First-principles data

intermetallic Ca2Au7Al12 (space group P-3) by DFT-r2SCAN => ΔH_f -0.5 eV atom⁻¹